Calculated properties

crystal  space group  case  method  result
SrBa2Cl6  Immm  -  DFT (r2SCAN)  density 3.37 g/cm³; energy above competing phases 6 meV/atom; cohesive energy 4.43 eV/atom
Cs2In2Br5Cl  I4mm  -  r2SCAN+rVV10  density 4.27 g/cm³; energy above competing phases 21 meV/atom; cohesive energy 3.03 eV/atom
Re3Ta3SiB2  P-62m  -  DFT (r2SCAN)  density 15.90 g/cm³; energy above competing phases 106 meV/atom; cohesive energy 7.58 eV/atom; states at Fermi level 0.13 per eV per atom
Pb(AsF6)F3  C2/c  -  DFT (r2SCAN)  density 4.57 g/cm³; energy above competing phases 17 meV/atom; cohesive energy 3.36 eV/atom
GaMnGe  P4/nmm  -  r2SCAN+rVV10  density 6.98 g/cm³; energy above competing phases 33 meV/atom; cohesive energy 3.66 eV/atom; states at Fermi level 0.37 per eV per atom
NaCs2P  R3m  -  r2SCAN+rVV10  density 3.45 g/cm³; energy above competing phases 17 meV/atom; cohesive energy 1.93 eV/atom
Nb6Mg3O11  P-3m1  spin-restricted  DFT (PBE)  density 5.55 g/cm³; cohesive energy 6.47 eV/atom
FeTl3F5  Cmcm  -  r2SCAN+U  density 7.18 g/cm³; energy above competing phases 81 meV/atom
Fe4OS3  P4mm  -  r2SCAN+rVV10  density 4.01 g/cm³; energy above competing phases 141 meV/atom; cohesive energy 4.60 eV/atom
U2TcN2  I4/mmm  -  DFT (r2SCAN)  density 13.51 g/cm³; energy above competing phases 42 meV/atom; cohesive energy 6.52 eV/atom; states at Fermi level 0.93 per eV per atom
CrLiK2Br6  P-3m1  -  r2SCAN+rVV10  density 3.61 g/cm³; energy above competing phases 3 meV/atom; cohesive energy 3.18 eV/atom
AuCs2Sb  Cmcm  -  DFT (r2SCAN)  density 5.70 g/cm³; cohesive energy 2.47 eV/atom
AlB3O6  C222_1  -  DFT (PBE)  density 1.89 g/cm³; cohesive energy 6.60 eV/atom
MnGeO4  I4_1md  -  DFT (r2SCAN)  density 5.73 g/cm³; energy above competing phases 6 meV/atom; cohesive energy 4.98 eV/atom
K2Cr5O12  F-43m  -  DFT (r2SCAN)  density 2.73 g/cm³; cohesive energy 4.92 eV/atom
Tl8K2Se5  P1  -  r2SCAN+rVV10  density 7.46 g/cm³; energy above competing phases 7 meV/atom; cohesive energy 2.88 eV/atom